Calculated properties

Mg$_{4}$ScSe$_{5}$(1 0 0) slab [I4/mmm], d$_{slab}$ = 7.7 Å by HSE06 -> theoretical band gap 0.00 eV
Hf2TiSe4Te2 [Cm], sheet, 2 layers by MS-B86bl -> theoretical band gap 0.00 eV
Ti2WNi [P4/mmm] by HSE06 -> theoretical band gap 0.00 eV
Ta$_{6}$NbCo$_{6}$(10-11) slab [R-3m], d$_{slab}$ = 4.2 Å by r2SCAN -> theoretical band gap 0.00 eV